Computed values

## Fm-3m ScAs(100) on P42/mnm TiO2(100)
r2SCAN+rVV10 with HSE06 band edges results
remark: this method failed a lab check: a barrier's change between two metals on one substrate
Schottky barrier to the conduction band: 0.463 eV
Schottky barrier to the valence band: 2.91 eV

## LaScO3/SrSnO3 interface, coherently strained to (001)-oriented GdScO3
a dielectric-dependent hybrid + SOC results
valence band step from SrSnO3 to LaScO3: 0.828 eV
calculated band gap E_g of LaScO3: 6.21 eV
calculated band gap E_g of SrSnO3: 4.50 eV

## cubic Ge(110) on top of tetragonal ZnCN2(110)
r2SCAN+rVV10 results
work of separation (WoS): 0.831 J m⁻²
minimum distance across the interface d_min: 2.01 angstrom
interfacial dipole energy: -0.399 eV

## B1 KF(100)/orthorhombic Li2PdO2(001) heterointerface, fit 2
r2SCAN+rVV10 with HSE06 band edges results
valence band step from Li2PdO2 to KF: -4.53 eV
conduction band step from Li2PdO2 to KF: 0.628 eV

## cubic ScPt3(100) on top of B3 AlSb(100)
r2SCAN+rVV10 results
remark: this method failed a lab check: work of separation
work of separation (WoS): 3.35 J m⁻²

## cubic LiCl(100)/t-HfO2(001) heterointerface
r2SCAN+rVV10 with HSE06 band edges results
valence band step from HfO2 to LiCl: 0.258 eV
conduction band step from HfO2 to LiCl: 1.85 eV

## Zr3P in Pnma, (101) surface
r2SCAN meta-GGA results
E_vac − E_F: 3.5 eV

## A-Nd2O3(01-11) on top of monoclinic ScTaO4(010)
r2SCAN+rVV10 results
work of separation (WoS): 1.42 J m⁻²
minimum distance across the interface d_min: 2.01 angstrom
interfacial dipole energy: -0.292 eV

## Pm-3m TbZn(100) on Fm-3m SrO(100)
r2SCAN+rVV10 results
remark: this method failed a lab check: work of separation
work of separation (WoS): 1.60 J m⁻²

## tetragonal Pb3PtCa4 in P4/mmm
r2SCAN meta-GGA results
bulk elastic modulus: 45 GPa

## cubic SrTiO3(110) on top of orthorhombic Ca2SnO4(101)
r2SCAN+rVV10 results
work of separation (WoS): 1.27 J m⁻²
minimum distance across the interface d_min: 1.89 angstrom
interfacial dipole energy: 1.24 eV

## hexagonal TaB2(0001) on top of monoclinic Pt6Si5(001)
r2SCAN+rVV10 results
work of separation (WoS): 4.79 J m⁻²
minimum distance across the interface d_min: 2.48 angstrom
Φ(TaB2) − Φ(Pt6Si5): -0.137 eV

## IrSi/SiGe(110)
r2SCAN with HSE06 band edges results
Schottky barrier to the conduction band: 0.784 eV
Schottky barrier to the valence band: 0.250 eV

## P63/mmc GaS(0001) on C2/m AlNbO4(001)
r2SCAN+rVV10 results
work of separation (WoS): 0.298 J m⁻²
minimum distance across the interface d_min: 3.17 angstrom
interfacial dipole energy: -0.190 eV

## C15 Pt2Er(311) surface
r2SCAN meta-GGA results
E_vac − E_F: 4.0 eV

## Ge/Zn0.5Mg0.5S0.5Se0.5 on GaAs(110)
HSE06 + SOC results
valence band step from Zn0.5Mg0.5S0.5Se0.5 to Ge: 2.30 eV
calculated band gap E_g of Ge: 0.711 eV
calculated band gap E_g of Zn0.5Mg0.5S0.5Se0.5: 3.23 eV